DFT results

Q: What does HSE give for a regular Si-Si bond with added 2 F near the interface of SiO<sub>2</sub> on Si<sub>0.75</sub>Ge<sub>0.25</sub>(001) strained to Si (1.5 Å into the Si0.75Ge0.25 from interface 1) (remark: one site in one model; includes a wider rearrangement of the stack; its depth differs with its charge; not checked against measurements)?
A: The binding energy (positive if bound) relative to 2 separate atoms of interstitial F 8.4 Å into the Si0.75Ge0.25 (Fermi level at the VBM of Si0.75Ge0.25) is 2.87 eV, the binding energy (positive if bound) relative to 2 separate atoms of interstitial F 8.4 Å into the Si0.75Ge0.25 (Fermi level at mid-gap of Si0.75Ge0.25) is 3.78 eV and the binding energy (positive if bound) relative to 2 separate atoms of interstitial F 8.4 Å into the Si0.75Ge0.25 (Fermi level at the CBM of Si0.75Ge0.25) is 3.32 eV.